Calculated properties

PtPdNi4 (F-43m); PBEsol (remark: doubtful); net spin moment: 0.52 Bohr magnetons per atom
CoInO4 (P21/c); rMS-RPBEl; net spin moment: 0.33 Bohr magnetons per atom
NiPt₂CoFe₂ (P4mm); rVV10; net spin moment: 1.46 Bohr magnetons per atom
V₃Ti₂S₄Se₆ (P3m1); LDA; net spin moment: 0.15 Bohr magnetons per atom
Co₄FeGe₃ (P4/mmm); HSE06; net spin moment: 1.04 Bohr magnetons per atom
Fe₅Hf (F4̄3m), uniaxially strained by +1.2% along [110]; HSE06; net spin moment: 2.05 Bohr magnetons per atom
MnVRb₂F₆ (Fm3̄m); PBEsol+U; net spin moment: 0.20 Bohr magnetons per atom
Fe₂MnGd₂ (Immm), at p = 2.5 GPa; v2-sregTM (remark: doubtful: the cells may be in different spin or electronic states, so their differences needn't come from the stated change); net spin moment: 2.47 Bohr magnetons per atom
double perovskite HoBa₂SbO₆, -4.5% equibiaxial strain in (001); PBE0-1/3 (remark: not the ground state); net spin moment: 0.40 Bohr magnetons per atom
L12 Ni₃Mn, uniaxially strained by +2% along [110]; r2SCAN; net spin moment: 1.39 Bohr magnetons per atom [experiment: unstrained Ni0.75Mn0.25 (Pm-3m): saturation moment per atom = 1.02 μB (atomically ordered)]
PdNi₂O₄ (Cmmm); HISS; net spin moment: 0.00 Bohr magnetons per atom
Gd2Ir3Ga (R-3m); PBEsol+U; net spin moment: 2.37 Bohr magnetons per atom
VPbO₂H (P4/mmm), in the BaVO₂H lattice; WC; net spin moment: 0.36 Bohr magnetons per atom
CoLiBr₄ (I4̄); HSE06; net spin moment: 0.00 Bohr magnetons per atom
PbCrF6 (R-3), on the lattice of CaCrF6; r2SCAN (remark: doubtful: the cell isn't fully relaxed); net spin moment: 0.25 Bohr magnetons per atom
Co3AsTe4 (I-42m); rev-vdW-DF2+SOC; net spin moment: 0.51 Bohr magnetons per atom
PtRhCu2 (Fm-3m); r2SCAN; net spin moment: 0.36 Bohr magnetons per atom
Co₃Ge (Pm3̄m); PBEsol; net spin moment: 0.39 Bohr magnetons per atom
Mn2AlSi2 (P-3m1); PBEsol (remark: not the ground state); net spin moment: 0.73 Bohr magnetons per atom
Sn₂Rh₄VNb (Cmmm); optPBE-vdW (remark: not the ground state); net spin moment: 0.24 Bohr magnetons per atom
Sn₂AlGaCo₄ (Pmmm); r2SCAN; net spin moment: 0.37 Bohr magnetons per atom
ReWSe₃Te (P3m1); optB86b-vdW; net spin moment: 0.02 Bohr magnetons per atom
Be₃Fe (P4/mmm), uniaxially strained by +0.8% along [110]; WC (remark: not the ground state); net spin moment: 0.00 Bohr magnetons per atom
stannite SnCoAg₂S₄, -0.8% equibiaxial strain in (100); r²SCAN+rVV10; net spin moment: 0.00 Bohr magnetons per atom